Computed values

* BaAgSi (P6_3/mmc, hexagonal): HSE06 DOS within ~0.2 eV of EF 0.615 states/eV per atom
* Pb2Fe2OS2F2 (I4/mmm, tetragonal), at a pressure of 4 GPa: HSE06 volume per atom 16.0 Å³/atom
* germanium monohydride (R-3m, rhombohedral), constrained to the SiH lattice: rev-vdW-DF2 computed lowest direct band-gap energy E_dir 1.353 eV
* Ba3Zr2PbO9 (P-3m1), -2.25% biaxial strain in the (0001) plane: HSE06 computed electronic band gap 4.69 eV
* In2AlGaSe4 (P1, triclinic), (001) plane strained biaxially by -0.8%: HSE06 computed electronic band gap 0.59 eV
* IrGaGe (F-43m, cubic), constrained to the CoGaGe lattice: HSE06 (remark: without LO-TO splitting) ω_max(Γ) 250 cm⁻¹
* Mn2PtGe (P4/mmm, tetragonal), -3.6% [100] uniaxial strain, lateral dimensions fixed: SCAN magnetic moment 1.94 μ_B/atom
* CdNbAu2 (P4/mmm, tetragonal): PBEsol elastic constant C13 130.9 GPa, elastic constant C33 186.4 GPa, elastic constant C44 60.60 GPa, Poisson's ratio νH in the Hill approximation 0.365, longitudinal sound speed in the polycrystalline material 3.816 km/s, polycrystalline transverse sound velocity 1.757 km/s
* Ti4Ru3Ag (Pmmm, orthorhombic): PBEsol lowest optical phonon frequency at Γ (imaginary shown as negative) 55.63 cm⁻¹, electron-phonon coupling parameter 0.385, mean free path of electrons at room temperature 6.306 nm
* iron monoboride (Cmcm, orthorhombic), sheared by +2.25% between the [100] and [001] axes: HSE06 (remark: doubtful: the cell isn't fully relaxed) computed electronic band gap 0.00 eV [observed: unstrained FeB (Pnma): band gap = 0 eV (a metal, no gap)]
* MgHgS2 (Cm, monoclinic): r²SCAN lowest optical phonon frequency at Γ (imaginary shown as negative) 58.25 cm⁻¹, Tr(κL)/3 at room temperature 3.103 W m⁻¹ K⁻¹, Tr(κL)/3 at room temperature with zero isotopic mass variance 3.122 W m⁻¹ K⁻¹
* Mg3Pt2In (P4/mmm, tetragonal): PBEsol K0 80 GPa
* SrScAg2 (P4/mmm, tetragonal): TPSS Fermi-surface average of vF 3.959 10⁵ m/s
* TaTi2C3 (P4/nmm, tetragonal): LDA DOS within ~0.4 eV of EF 0.250 states/eV per atom
* Y2Se2Te (P-3m1): HSE06 computed lowest direct band-gap energy E_dir 2.434 eV, hole effective mass (harmonic mean over directions) 0.306 m₀
* ZrSn2S6 (R-3, rhombohedral): HSE06+D3(BJ) electron effective mass 0.49 m₀
* TiRh5 (Cmmm, orthorhombic): optB88-vdW formation energy -0.42 eV atom⁻¹
* CoAg2Cu (P4/mmm, tetragonal): HSE06 volume per atom 15.2 Å³/atom
* SrAu4In (F-43m): rev-vdW-DF2 volume per atom 21.4 Å³/atom
* Pt3Se4Te2 (P3m1, trigonal): HSE06+D3(BJ) lowest optical phonon frequency at Γ (imaginary shown as negative) 43.71 cm⁻¹
* Zn2Sc3InO8 (R-3m, rhombohedral): LDA computed electronic band gap 2.92 eV
* VMoN (P4/nmm, tetragonal): HSE06 DOS within ~0.2 eV of EF 0.372 states/eV per atom
* CuHg2AlSe4 (I-4): PET-MAD-S 1.6 (machine-learned potential) elastic constant C44 27.12 GPa, Poisson's ratio νH in the Hill approximation 0.351, longitudinal sound speed in the polycrystalline material 3.494 km/s, polycrystalline transverse sound velocity 1.674 km/s, Debye temperature from elastic constants 190.9 K
* Ga2Al2B3P7 (I-4m2, tetragonal): PET-OMAD-S (machine-learned potential) lowest optical phonon frequency at Γ (imaginary shown as negative) 74.91 cm⁻¹, Tr(κL)/3 at room temperature 47.33 W m⁻¹ K⁻¹, κL perpendicular to c at room temperature 59.47 W m⁻¹ K⁻¹, Tr(κL)/3 at room temperature with zero isotopic mass variance 49.48 W m⁻¹ K⁻¹
* Ga2Al5As2Sb5 (R3m, rhombohedral): HSE06 computed electronic band gap 0.95 eV
* CsCdTlF4 (I4mm, tetragonal): HSE06 lowest optical phonon frequency at Γ (imaginary shown as negative) -50.96 cm⁻¹
* Cu2GaAlS4 (I-42m, tetragonal): r²SCAN lowest optical phonon frequency at Γ (imaginary shown as negative) 91.79 cm⁻¹, Tr(κL)/3 at room temperature 9.022 W m⁻¹ K⁻¹, Tr(κL)/3 at room temperature with zero isotopic mass variance 9.091 W m⁻¹ K⁻¹
* Ga7P4As3 (R3m, rhombohedral), constrained to the Al7P4As3 lattice: PBEsol (remark: doubtful) ε∞ (isotropic average) 12.01, static refractive index n(0) averaged over directions 3.466
* zirconium disulphide (R-3m, rhombohedral): rev-vdW-DF2 volume per atom 23.0 Å³/atom
* In (I4/mmm), -1% uniaxial strain along [001]: r²SCAN cell length a 3.300 Å, c 4.790 Å, calculated density 7.308 g cm⁻³, average nearest-neighbour interatomic distance 3.300 Å, d_min(In–first shell) 3.300 Å, longest In bond length in the first coordination shell 3.344 Å [observed: unstrained In (face-centred tetragonal, I4/mmm): density = 7.31 g/cm³ (293 K); unstrained In (tetragonal, I4/mmm): a = 3.253 Å]
* Ba3Ti2O7 (I4/mmm, tetragonal): DD-r2SCANH computed electronic band gap 3.82 eV
* Hf4PtRh (P4/mmm, tetragonal): PBEsol (remark: without LO-TO splitting) ω_max(Γ) 178 cm⁻¹